Computed values

GGA-PBE run on Ge5Si (space group P3m1), +2.25% (11-20) biaxial strain finished: energy relative to the unstrained structure = 10.26 meV/atom, mean in-plane stress σ∥ (positive = tensile) = 3.073 GPa
r²SCAN run on Y2Hf2O7 pyrochlore, uniaxial strain ∥ [001]: +1% finished: energy relative to the unstrained structure = 1.111 meV/atom, σ (uniaxial, tension positive) = 2.859 GPa
rVV10 run on Bi8Te9 (space group R-3m), -1% (0001) biaxial strain finished: energy relative to the unstrained structure = 1.353 meV/atom, mean in-plane stress σ∥ (positive = tensile) = -0.608 GPa
PET-OMAD-S (machine-learned potential) run on WN (space group I4/mmm), +2.4% (001) biaxial strain finished: energy relative to the unstrained structure = 26.80 meV/atom, mean in-plane stress σ∥ (positive = tensile) = 14.35 GPa
GGA-PBEsol run on SrPbHfTiO6 (space group I-4), -1% (100) biaxial strain finished: energy relative to the unstrained structure = 2.952 meV/atom, mean in-plane stress σ∥ (positive = tensile) = -3.537 GPa
GGA-PBE run on PbCd5Se6 (space group P3m1), +2.4% (0001) biaxial strain (remark: doubtful) finished: energy relative to the unstrained structure = 6.600 meV/atom
BLYP run on Ga2Al4As3Sb3 (space group Cm), under +6.75% shear between [100] and [010] finished: energy relative to the unstrained structure = 15.58 meV/atom, tangential stress = 2.626 GPa
MACE-MPA-0 (machine-learned potential) run on Hf5NbC6 (space group C2/m), -1% (001) biaxial strain finished: energy relative to the unstrained structure = 4.843 meV/atom, mean in-plane stress σ∥ (positive = tensile) = -6.355 GPa
rev-vdW-DF2 run on PdSeS (space group P2_1/c), +0.5% (001) biaxial strain finished: energy relative to the unstrained structure = 0.289 meV/atom, mean in-plane stress σ∥ (positive = tensile) = 0.563 GPa
SevenNet-l3i5 (machine-learned potential) run on InGaPSb (space group R3m), uniaxial strain ∥ [0001]: +0.75% finished: energy relative to the unstrained structure = 0.296 meV/atom, σ (uniaxial, tension positive) = 0.452 GPa
PET-MAD-S 1.6 (machine-learned potential) run on Hf3ZrC4 (space group Cmmm), uniaxial strain ∥ [100]: -1.5% finished: energy relative to the unstrained structure = 3.560 meV/atom, σ (uniaxial, tension positive) = -6.029 GPa
GGA-PBE run on half-Heusler ScAuSn, uniaxial strain ∥ [001]: -1.5% finished: energy relative to the unstrained structure = 1.429 meV/atom, σ (uniaxial, tension positive) = -1.335 GPa
LDA run on CaPbHfTiO6 (space group I-4), +2% biaxial strain in the (110) plane finished: energy relative to the unstrained structure = 10.55 meV/atom, mean in-plane stress σ∥ (positive = tensile) = 6.682 GPa
GGA-PBE run on HfSiO4 (space group Ima2), uniaxial strain ∥ [100]: +0.5% finished: energy relative to the unstrained structure = 0.117 meV/atom, σ (uniaxial, tension positive) = 0.375 GPa
PET-OMAD-S (machine-learned potential) run on Ge3Si (space group P-6m2), -1% uniaxial strain along [0001] finished: energy relative to the unstrained structure = 0.855 meV/atom, σ (uniaxial, tension positive) = -1.296 GPa
SevenNet-0 (machine-learned potential) run on IrCo3Si4 (space group R3), uniaxial strain ∥ [0001]: -1% finished: energy relative to the unstrained structure = 0.780 meV/atom, σ (uniaxial, tension positive) = -2.166 GPa
rigid-ion Morse (force field) run on BaSrZrTiO6 (space group F-43m), +2% (001) biaxial strain finished: energy relative to the unstrained structure = 9.087 meV/atom, mean in-plane stress σ∥ (positive = tensile) = 5.200 GPa
GGA-PBE run on SnSi4C5 (space group I-4m2), under +3.38% shear between [110] and [001] finished: energy relative to the unstrained structure = 7.804 meV/atom, tangential stress = 6.412 GPa
SevenNet-0 (machine-learned potential) run on AgIn2Sn2 (space group I4mm), -2.25% (001) biaxial strain finished: energy relative to the unstrained structure = 1.538 meV/atom, mean in-plane stress σ∥ (positive = tensile) = -0.448 GPa
PBE+D3(BJ) run on Bi3SbSeTe5 (space group Pm), -2.4% [100] uniaxial strain, lateral dimensions fixed finished: energy relative to the unstrained structure = 4.640 meV/atom, σ (uniaxial, tension positive) = -1.952 GPa
SevenNet-0 (machine-learned potential) run on Hf2ZrCN2 (space group C2), -1.2% (001) biaxial strain finished: energy relative to the unstrained structure = 4.197 meV/atom, mean in-plane stress σ∥ (positive = tensile) = -4.660 GPa
LDA run on Ga2NAs (space group P-4m2), under +2.25% shear between [100] and [001] finished: energy relative to the unstrained structure = 1.793 meV/atom, tangential stress = 1.569 GPa
MACE-MPA-0 (machine-learned potential) run on TaNb2N3 (space group P-6m2), +2% [11-20] uniaxial strain, lateral dimensions fixed finished: energy relative to the unstrained structure = 8.770 meV/atom, σ (uniaxial, tension positive) = 12.66 GPa
EAM (force field) run on Co6PtNi (space group P-6m2), -1% uniaxial strain along [11-20] finished: energy relative to the unstrained structure = 0.586 meV/atom, σ (uniaxial, tension positive) = -1.706 GPa